TASK run on Mg2GaSbN4 (space group Pc) finished: calculated VBM–CBM gap = 2.9 eV
DFT-r2SCAN run on Sr2Co(BO3)2 (space group C2/m, no. 12) finished: ΔHf = -2.7 eV per atom
G0W0 with spin-orbit coupling run on Ag2InBSe4 (space group I-4) finished: calculated VBM–CBM gap = 1.6 eV
r2SCAN0 run on LiYF4 (yttrium lithium fluoride) (space group I4_1/a, no. 88) finished: electronic contribution to the dielectric constant = 2.13, lowest optical phonon frequency ω_opt(Γ) = 146 cm-1, highest Γ-point phonon frequency including LO–TO splitting = 598 cm-1
DFT-r2SCAN run on beta-Ti3Au finished: shear modulus = 77 GPa, E = 196 GPa
DFT-r2SCAN run on NiCuAl (space group Cmcm), (130) surface, no spin finished: E_vac − EF = 4.4 eV
DFT-r2SCAN run on Hf4ZrN6(025) surface (space group Cmcm, no. 63) finished: surface energy σ = 1.9 J/m²
DFT-r2SCAN run on Sc2Sn2O7 (space group C2/m, no. 12) finished: bulk modulus B0 = 124 GPa
DFT-r2SCAN run on K3ThF7 (space group Cm, no. 8) finished: ΔHf = -3.7 eV per atom
r2SCAN with the gap of HSE06, with independent particles run on Mg3NiO4 (space group Pm-3m, no. 221) finished: extinction coefficient κ of the film at a wavelength of 193 nm = 1.30, refractive index n of the film at 193 nm = 1.60
DFT-HSE06 run on spinel MnFe2O4 (space group Fd-3m), temperature: 300 finished: relative weight of the four-phonon channel in the scattering of phonons that carry heat, from HSE06-based Boltzmann transport at room temperature = 5.0 %, phonon mean free path at 50% cumulative lattice thermal conductivity at room temperature (BTE, HSE06) = 100.5 nm
r2SCAN+rVV10 run on AlI2Cl5(021) surface (space group Pmn2_1, no. 31) finished: surface energy σ = 0.1 J/m²
DFT-r2SCAN run on In4PS8 (space group F-43m) finished: net spin moment = 0.0 μB/atom
DFT-r2SCAN run on monoclinic strontium orthosilicate finished: V/N = 14 Å^3/atom
anisotropic Eliashberg theory in r2SCAN run on Dy4PdGa12 (space group Im-3m, no. 229) finished: superconducting transition temperature from anisotropic Eliashberg theory with the r2SCAN functional = 0.0 K
DFT-r2SCAN run on Ca3MgSe4 (space group P4/mmm, no. 123) finished: ΔHf = -2.1 eV per atom